First-principles data

crystal & space group & functional & formation energy [eV atom⁻¹] \\
\hline
tetragonal Ta$_2$TeSe$_8$ & I422 & r2SCAN+rVV10 & -0.5 \\
orthorhombic Co$_4$B$_3$ & Pnma & r2SCAN meta-GGA & -0.2 \\
orthorhombic Cu$_4$O(PO$_4$)$_2$ & Pnma & r2SCAN meta-GGA & -1.5 \\
monoclinic Ni$_2$RhSi$_2$ & C2/m & r2SCAN meta-GGA & -0.6 \\
hexagonal Hf$_4$GaAsN$_2$ & P$\bar{6}$m2 & r2SCAN meta-GGA & -1.3 \\
RbKAsCl6 & P312 & r2SCAN+rVV10 & -1.4 \\
Pd3VSe4 & P-43m & r2SCAN+rVV10 & -0.4 \\
triclinic C$_{12}$H$_{13}$NO$_8$ & P$\bar{1}$ & r2SCAN+rVV10 & -0.6 \\
trigonal Rb$_3$KHg$_2$F$_9$ & P$\bar{3}$m1 & r2SCAN meta-GGA & -2.3 \\
monoclinic C$_9$H$_4$Cl$_6$O$_4$ & P2$_1$ & r2SCAN+rVV10 & -0.4 \\
orthorhombic Rb$_3$OsO$_5$ & Cmcm & r2SCAN meta-GGA & -1.6 \\
orthorhombic Y$_5$Ir$_2$Te$_2$ & Cmce & r2SCAN+rVV10 & -1.2 \\